Computed values

Formula  Space group  Functional  Result
NbWS3Se  P3m1, no. 156  HSE06+D3(BJ)  elastic stiffness constant C33 88.90 GPa; elastic stiffness constant C44 19.84 GPa; Hill-averaged Poisson ratio 0.237
Ag2SrGeCl6  R3  PBEsol  elastic stiffness constant C33 41.93 GPa; elastic stiffness constant C44 8.23 GPa; Hill-averaged Poisson ratio 0.415; longitudinal sound speed in the polycrystalline material 3.405 km s⁻¹; polycrystalline shear wave velocity 1.297 km s⁻¹; Debye temperature from elastic constants 149.1 K
Mg2PbGeAs4  I-4, no. 82  PBEsol  elastic stiffness constant C33 65.35 GPa; elastic stiffness constant C44 29.79 GPa; Hill-averaged Poisson ratio 0.319; longitudinal sound speed in the polycrystalline material 4.012 km s⁻¹; polycrystalline shear wave velocity 2.070 km s⁻¹; Debye temperature from elastic constants 230.7 K
Ba3InN3  P63/m, no. 176  PBEsol  elastic stiffness constant C33 93.64 GPa; elastic stiffness constant C44 25.07 GPa; Hill-averaged Poisson ratio 0.285; longitudinal sound speed in the polycrystalline material 3.979 km s⁻¹; polycrystalline shear wave velocity 2.181 km s⁻¹; Debye temperature from elastic constants 253.7 K
Cs4Li4PoTe3  I4mm  PBEsol  elastic stiffness constant C33 25.67 GPa; elastic stiffness constant C44 6.46 GPa; Hill-averaged Poisson ratio 0.263; longitudinal sound speed in the polycrystalline material 2.519 km s⁻¹; polycrystalline shear wave velocity 1.428 km s⁻¹; Debye temperature from elastic constants 145.3 K
FrRbK2OI2  I4mm, no. 107  N12  elastic stiffness constant C33 11.71 GPa; elastic stiffness constant C44 0.88 GPa; Hill-averaged Poisson ratio 0.322
ordered SrS0.5Se0.5  R-3m, no. 166  r²SCAN  elastic stiffness constant C33 81.93 GPa; elastic stiffness constant C44 39.73 GPa; Hill-averaged Poisson ratio 0.227; longitudinal sound speed in the polycrystalline material 4.748 km s⁻¹; polycrystalline shear wave velocity 2.823 km s⁻¹; Debye temperature from elastic constants 302.0 K
PtSe  P42/mmc, no. 131  r²SCAN  elastic stiffness constant C33 271.8 GPa; elastic stiffness constant C44 18.48 GPa; Hill-averaged Poisson ratio 0.401; longitudinal sound speed in the polycrystalline material 3.812 km s⁻¹; polycrystalline shear wave velocity 1.548 km s⁻¹; Debye temperature from elastic constants 187.2 K
Ta3MoN4  P-6m2, no. 187  PBEsol  elastic stiffness constant C33 810.6 GPa; elastic stiffness constant C44 191.9 GPa; Hill-averaged Poisson ratio 0.245; longitudinal sound speed in the polycrystalline material 6.926 km s⁻¹; polycrystalline shear wave velocity 4.025 km s⁻¹; Debye temperature from elastic constants 608.2 K
Pt2Cu3  R-3m  PBEsol  elastic stiffness constant C33 333.0 GPa; elastic stiffness constant C44 60.83 GPa; Hill-averaged Poisson ratio 0.331; longitudinal sound speed in the polycrystalline material 4.708 km s⁻¹; polycrystalline shear wave velocity 2.369 km s⁻¹; Debye temperature from elastic constants 335.8 K
YGe2TaO8  I-4, no. 82  PBEsol  elastic stiffness constant C33 292.4 GPa; elastic stiffness constant C44 65.61 GPa; Hill-averaged Poisson ratio 0.326; longitudinal sound speed in the polycrystalline material 6.737 km s⁻¹; polycrystalline shear wave velocity 3.421 km s⁻¹; Debye temperature from elastic constants 521.0 K
NbW3RuC5  P3m1  PBEsol  elastic stiffness constant C33 847.8 GPa; elastic stiffness constant C44 222.1 GPa; Hill-averaged Poisson ratio 0.247; longitudinal sound speed in the polycrystalline material 7.203 km s⁻¹; polycrystalline shear wave velocity 4.176 km s⁻¹; Debye temperature from elastic constants 633.3 K
Ba5Mg  P4/mmm  PBEsol  elastic stiffness constant C33 10.65 GPa; elastic stiffness constant C44 10.21 GPa; isotropically averaged Drude plasma energy 2.187 eV; basal-plane Drude plasma energy ħω_p 2.434 eV; c-axis Drude plasma frequency 1.579 eV; bulk resistivity × MFP, directional mean 24.63 10⁻¹⁶ Ω m²
SrZnO2  P3121, no. 152  PBEsol  elastic stiffness constant C33 131.9 GPa; elastic stiffness constant C44 32.52 GPa; ω_max(Γ) of the simulation cell 624.7 1/cm; Hill-averaged Poisson ratio 0.362; longitudinal sound speed in the polycrystalline material 5.251 km s⁻¹; polycrystalline shear wave velocity 2.439 km s⁻¹
Ta2MoWC3  R3m, no. 160  PBEsol  elastic stiffness constant C33 514.0 GPa; elastic stiffness constant C44 132.7 GPa; Hill-averaged Poisson ratio 0.291; longitudinal sound speed in the polycrystalline material 6.098 km s⁻¹; polycrystalline shear wave velocity 3.309 km s⁻¹; Debye temperature from elastic constants 485.8 K
Y3PSe2  P-3m1, no. 164  PBEsol  elastic stiffness constant C33 125.9 GPa; elastic stiffness constant C44 73.86 GPa; isotropically averaged Drude plasma energy 5.372 eV; basal-plane Drude plasma energy ħω_p 5.373 eV; c-axis Drude plasma frequency 5.371 eV; bulk resistivity × MFP, directional mean 14.05 10⁻¹⁶ Ω m²